PBEsol gives rhombohedral Ir3RuS8 (R-3) a V/N of 15.0 Å³/atom.